{"formula": "uncovered (0001) face of ruthenium", "case": "surface Ru atom (bonded to 9 Ru, and to Cl of the adsorbate; level with the adsorbate-free surface's top heavy atom; one of 4 alike) beside intact adsorbed MoO2Cl2, at a coverage of 0.99/nm²", "xc": "r2SCAN+rVV10", "remark": "partly dissociated, with a bond stretched by over 18%; at best metastable, as a reacted form is lower", "shortest Ru–Ru bond length [Å]": 2.57, "longest Ru–Ru bond [Å]": 2.75, "length of the Ru-Cl bond to the adsorbed species [Å]": 2.59}